DFT results

Q: What does r²SCAN on r²SCAN+rVV10 geometries give for a surface Si atom (bonded to H and 3 Si; 1.1 Å below the adsorbate-free surface's top heavy atom) beside reacted HCl (split into Cl (on Si) and H (on Si)) on bare Si(111), with adatoms and rest atoms (2×2) (at a coverage of 0.65/nm²) (remark: the real surface's full reconstruction is left out; other products may be lower)?
A: The Bader effective charge of silicon in the ground state is 0.73 e and the Bader charge on core-ionised Si, counting the hole's positive charge is -0.81 e.

Q: What does r²SCAN + Landauer transport give for Zn at the Σ9 (221)[1-10] symmetric tilt grain boundary in fcc Rh (substituting for Rh, 4.62 solute atoms per nm²) (remark: this method missed its lab check on pure metals' clean boundaries; may not be converged)?
A: The solute-induced increase in specific grain boundary resistance is 0.177 fΩ m², the specific resistance (resistance × area) is 0.581 fΩ m², the mean probability of electron backscattering at the interface is 56.7 % and the conductance per area from the Landauer formula is 0.9767 ×10¹⁵ S/m².

Task: estimate the transition-state theory on RPBE//r²SCAN+rVV10 result for the etch step (*Ge)2(*GeH)GeF + HF(g) → (*Ge)2GeF2 + *GeH2 (HF breaking the Ge-Ge dimer bond) on Ge(100)-(2×1), with one H on each dimer atom (1.28 nm² cell) (remark: r2SCAN+rVV10 missed its lab check on barriers).
Answer: log₁₀ of the surface reaction rate constant k (s⁻¹) from the adsorbed state at 25 °C -9.5 and log₁₀ of the surface reaction rate constant k (s⁻¹) from the adsorbed state at 250 °C 0.0

Task: estimate the ωB97X-D3(BJ) result for the reactant complex of the gas-phase ligand exchange CuCl + Si(CH3)3(N(CH3)2) → Cu(N(CH3)2) + SiCl(CH3)3 (total electron spin 0).
Answer: copper–chlorine distance for the bond that the reaction cleaves 2.09 angstrom, Mayer bond order of the Cu–Cl bond broken in the reaction 0.98, silicon–nitrogen distance for the bond that the reaction cleaves 1.80 angstrom, Mayer bond order of the Si–N bond broken in the reaction 0.81, separation of the copper and nitrogen atoms between which the reaction forms a bond 1.96 angstrom and Cu–N Mayer BO (bond made in the reaction) 0.50